Calculations on Na2ZrMoO6 (R3, no. 146) with PET-OMAD-S (machine-learned potential) yield a B_0 of 113 GPa.